Calculated properties

Within r²SCAN+rVV10, the etch step (*Ge)SiHCl2 → *GeH + SiCl2(g) (SiCl2 leaving) on Ge(111), with one H on each top Ge atom (1.25 nm² cell) is found to have a length of the new Ge-H bond in the product of 1.54 Å.